Task: estimate the transition-state theory on HSE06-D3(BJ)//r2SCAN+rVV10 result for the reaction aniline → NHPh* + H* (by N-H scission) on unpassivated a-Al2O3 slab without adsorbates (1.11 nm² cell, gas at 10 Pa) (remark: r2SCAN+rVV10 missed its lab check on sticking probabilities; one patch of a glass that a learned potential made).
Answer: k_B T² d ln k/dT for the reaction from the adsorbed state at 250 °C 0.82 eV, lg(k/s⁻¹) for the reaction starting from the adsorbed state, 250 °C 5.3, log k_b (base 10, backward reaction, s⁻¹) at 250 °C 4.4 and log10 of forward reaction events per site per second at 250 °C, disregarding the reverse reaction 4.3

Task: estimate the r2SCAN meta-GGA result for an O atom (bonded to 2 In and 1 Ga; 2.10 Å from the defect) at interstitial H (charge -1; as a hydroxyl; nearest metals Ga at 2.7 Å, In at 2.8 Å, In at 2.8 Å, Zn at 2.9 Å and In at 2.9 Å) in amorphous-phase InGaZnO4 (remark: such values missed their lab check; a learned potential made the glass; it may ionize in a larger cell; metals trap two of the electrons, and in HSE06 such forms are almost never as stable as charge +1).
Answer: C_Q (e²qQ/h) of ¹⁷O 4.94 MHz and electric-field-gradient (EFG) asymmetry η 0.88

Task: estimate the RPBE//r2SCAN+rVV10 result for the removal of one surface atom as RuF5(g) on F-covered Ru(0001) at a coverage of 7.9 F atoms/nm², starting from the clean surface (0.76 nm² cell) (remark: not checked against measurements; an upper bound).
Answer: lowest removal energy found among the sites, with any ligands supplied by the surface 5.07 eV

Q: What does rev-vdW-DF2//r2SCAN+rVV10 give for the reaction Mo(C6H6)2 → C12H11Mo* + H* (by C-H scission) at a full inhibitor layer of acetylacetone (enol) (bound by Hacac → C5H7O2* + ½ H2; 2.7 per nm²) on bare W(110) (1.48 nm² cell) (remark: not checked against measurements; a structure isn't fully relaxed)?
A: The adsorbed-product state energy with respect to the isolated reactants is 2.23 eV.

Task: estimate the rev-vdW-DF2//r2SCAN+rVV10 result for the reaction OH* + iPrOH → OiPr* + H2O (iPrOH = isopropanol) on amorphous HfO2 with 6.7 OH/nm² (1.19 nm² cell) (remark: r2SCAN+rVV10 missed its lab check on barriers; one patch of a glass that a learned potential made).
Answer: E_TS − E_IS, with the adsorbed state as initial state (IS) 0.50 eV and E_TS relative to the separated reactants -0.55 eV

Q: What does r2SCAN + SOC give for Li4La3Ge4 [#71] (r2SCAN structure, axes a < b < c)?
A: The (ρ₀λ)_a, constant mean free path is 23.2 ×10⁻¹⁶ Ω m², the b-axis ρ₀λ figure of merit in the constant-mean-free-path approximation is 61.2 ×10⁻¹⁶ Ω m², the (ρ₀λ)_c, constant mean free path is 41.7 ×10⁻¹⁶ Ω m² and the ρλ product (constant mean free path, from the direction-averaged conductivity) is 36.0 ×10⁻¹⁶ Ω m².

Task: estimate the r2SCAN+rVV10 result for the etch step F2(g) → F (on a further Si) + F (on a further Si and a further Si), with the surface's Si-Si parted (the first reaction of F2 near the Si-Si back bond of (*Si)SiF3; once the site has reacted with 2 F2) on F-terminated Si(100)-(2×1), one F per dimer atom (1.18 nm² cell) (remark: the saddle may be that of another motion).
Answer: ZPE correction to E_a (from the adsorbed state) 0.00 eV and zero-point contribution to the energy of the transition state above the separated reactants 0.02 eV

Task: estimate the rev-vdW-DF2 result for Mo in place of one Si atom 2.5 Å below the Si-terminated tetragonal MoSi2(112) surface.
Answer: Mo height above the topmost atoms of the clean surface -2.35 Å, off-center displacement of Mo 0.37 Å, nearest Mo–Mo distance for the Mo atom 2.53 Å, nearest-neighbor Mo–Si distance 2.53 Å, Mo Bader charge 0.31 e and maximum displacement of the host atoms 0.41 Å

Task: estimate the r2SCAN with half a core hole result for an O atom (neighbours Ga at 1.88 Å (which has 5 O), Ga at 1.89 Å (5 O), Ga at 1.91 Å (5 O)) in amorphous-phase Ga2O3 (defect-free, quenched sample 4, 1 eV broadening, energy scale calibrated to ZnO's measured peak) (remark: such values missed their lab check; a learned potential made the glass).
Answer: oxygen K-edge XAS onset (0.25 Mb cross-section threshold) 533.28 eV, spectral centroid E_c of the oxygen K-edge absorption in the range 528 to 548 eV 539.33 eV, photon energy of the 1st of 3 absorption maxima at the oxygen K edge 535.1 eV, O K-edge XAS peak position (peak 2 of 3) 538.2 eV and hν at O K-edge XAS peak 3 of 3 543.7 eV

Task: estimate the r2SCAN+rVV10 result for one HCl molecule in phosphosilicate glass (P/Si molar ratio 0.125, simulated as Si32P4O74) (at one cell's lowest site, centred 3.22 Å from the nearest atom of the undisturbed glass, closest contact H to O 1.96 Å, at rest) (remark: the glass is a bond-switching model; for the intact gas, which may also react with the glass).
Answer: q_Bader(molecule) -0.01 e, intramolecular bond length 1.293 Å, maximum atomic displacement of the glass 0.03 Å and distortion energy of the glass matrix 0.03 eV

Q: What does r2SCAN+rVV10//rev-vdW-DF2 give for SiClOCH3* → CH3O* + SiCl* on Si-terminated TaSi2(10-12) (remark: the same calculation in rev-vdW-DF2 missed its lab check)?
A: The reaction barrier measured from the adsorbed reactant is 0.07 eV.

Task: estimate the transition-state theory on optB88-vdW//r2SCAN+rVV10 result for the reaction WF5* + H2 → WHF4* + HF on amorphous SiO2 with 4.1 OH nm⁻² after the reaction O-H* + WF6 → O-WF5* + HF (1.45 nm² cell, gas at 10 Pa) (remark: not checked against measurements; one patch of a glass that a learned potential made; the reference surface relaxed to a lower form; the slab has a lower form).
Answer: base-10 logarithm of the per-site net rate in s⁻¹ at 150 °C, assuming no competing reactions -18.4, base-10 logarithm of the per-site net rate in s⁻¹ at 250 °C, assuming no competing reactions -14.5, base-10 logarithm of the per-site net rate in s⁻¹ at 350 °C, assuming no competing reactions -11.8 and base-10 logarithm of the per-site net rate in s⁻¹ at 450 °C, assuming no competing reactions -9.8

Q: What does DFT-LDA give for Sn-doped wurtzite Zn0.67Mg0.33O with Sn on 2.08% of cation sites and charge-compensating vacancies on 2.08% of cation sites (stress-free, one quasi-random Zn30Mg16SnO48 cell, single domain) (remark: not checked against measurements; linear only in small strains)?
A: The piezoelectric coefficient e31 is -0.52 C/m², the piezoelectric coefficient e15 is -0.44 C/m² and the effective e31 of a clamped film is -3.52 C/m².

Task: estimate the PBE0-D3(BJ)//ωB97X-D3(BJ) result for dissociative electron ionisation of an isolated SnFI molecule giving neutral SnI, F⁺ and 2 outgoing electrons (remark: not checked against measurements).
Answer: thermodynamic threshold (T = 0 K) 22.26 eV

Task: estimate the r2SCAN meta-GGA result for O vacancy near the amorphous Al2O3/amorphous InGaZnO4 interface (0.7 Å into the amorphous InGaZnO4 from interface 2) (remark: one site in one model; a metastable level in HSE06; the glass itself may hold the carrier; the same calculation in HSE06 missed its lab check).
Answer: thermodynamic charge-state transition energy (+1/0) measured from the valence band top of amorphous InGaZnO4 1.00 eV

Q: What does r2SCAN+rVV10 give for a free-standing (111) film of 2 cation layers cut from monoclinic (P21/c) Hf0.5Zr0.5O2 (Hf and Zr in alternate planes, with 4 × (O replaced by 2 F) on each face per 49 Å² cell) (remark: not checked against measurements; it may have no barrier to the lower form; only metastable)?
A: The mean cation–O bond length for 3-coordinate O on the higher-vacuum-level side is 2.08 Å, the ⟨q_Bader⟩ of O bound to 3 cations at the higher-E_vac surface is -1.29 e, the mean cation–O bond length for 4-coordinate O on the higher-vacuum-level side is 2.22 Å and the ⟨q_Bader⟩ of O bound to 4 cations at the higher-E_vac surface is -1.34 e.

Task: estimate the LAK on r2SCAN geometries result for interstitial H (charge 0; with a neutral H atom or a hole on O) in amorphous indium gallium zinc oxide with an atomic ratio of In:Ga:Zn = 2:1:2 (remark: not checked against measurements; a learned potential made the glass; such forms are almost never the stable ones; most sites ionize in HSE06).
Answer: σ of the entire EPR pattern (In, Ga and H hfs), avg. of 6 sites 17.3 mT, σ of the entire EPR pattern (In, Ga and H hfs), min of 6 sites 15.0 mT, rms width of the whole ESR spectrum from In, Ga and H hyperfine splittings (largest of 6 sites) 20.8 mT and standard deviation (1σ) across 6 sites of the overall rms ESR linewidth from In, Ga and H hyperfine coupling 2.1 mT

Task: estimate the r2SCAN meta-GGA result for the Hf_In–O_i pair in bixbyite In2O3 [#206] (charge -1, on the In site with 6 O at 2.13 to 2.23 Å, atom: O with 1 Hf at 2.02 Å, 3 In at 2.14 to 2.38 Å and 4 O at 2.46 to 2.58 Å, part of the defect).
Answer: QTAIM atomic charge of O in the ground state -1.27 e and Bader charge difference Δq of O (defective minus pristine crystal) 0.02 e

Q: What does ωB97M-V//ωB97X-D3(BJ) give for the gas-phase dissociation Mo(iPr)Cl5⁺ (rearranged) → MoCl5⁺ + iPr (remark: not checked against measurements; far from the other functionals)?
A: The ΔE_diss(0 K) is 3.35 eV.

Task: estimate the ωB97X-D3(BJ) result for gaseous ScCl3(AsH3)⁻ (doublet, anion of: (arsine)trichloroscandium).
Answer: Sc partial atomic charge (Hirshfeld) 0.14 e, minimum Hirshfeld atomic charge q(Cl) -0.41 e, maximum Hirshfeld atomic charge q_max(Cl) -0.39 e, Hirshfeld charge on the arsine ligand 0.05 e, Hirshfeld N_α − N_β for the Sc atom 0.83 and Hirshfeld atomic spin population of each Cl 0.02

Q: What does HSE06-D3//r2SCAN+rVV10 give for HfF4 adsorbed at the hydroxylated (001) surface of anatase TiO2, with a terminal OH density of 4.7 nm⁻² (coverage 0.78 per nm², intact) (remark: not checked against measurements; the real surface's reconstruction is left out)?
A: The E_slab+ads − E_slab − E_ads,free is -2.06 eV.

Task: estimate the rev-vdW-DF2//PBE0-D3(BJ) result for the gas-phase reaction Ru(dmbd)(CO)3 → Ru(dmbd)(CO)2 + CO (dmbd: 2,3-dimethylbutadiene) (remark: the same calculation in ωB97M-V missed its lab check).
Answer: reaction enthalpy at 298 K 179.7 kJ mol⁻¹

Q: What does LAK on r2SCAN geometries give for an O atom (bonded to 1 In and 3 Zn; to 2 In and 2 Zn without the defect; 2.62 Å from the defect) at an O vacancy (charge +2; the missing O was bonded to 1 In and 3 Zn; nearest metals Zn at 1.8 Å, Zn at 2.4 Å, Zn at 2.5 Å, Zn at 2.9 Å and In at 3.2 Å) in amorphous indium gallium zinc oxide with an atomic ratio of In:Ga:Zn = 5:1:6 (remark: such values missed their lab check; a learned potential made the glass)?
A: The C_Q (e²qQ/h) of ¹⁷O is -3.21 MHz.

Q: What does r2SCAN meta-GGA give for the N_i–N_i pair in 4H-SiC (4H polytype, charge -2, Cs symmetry, local vibrational mode: the 5th highest of 6 found about its light atoms, in a phonon gap) (remark: its lab check passed, but had no case like this; further local modes may be missing)?
A: The harmonic wavenumber is 707 1/cm and the harmonic frequency with ¹⁵N substituted for ¹⁴N at both N atoms of the defect is 702 1/cm.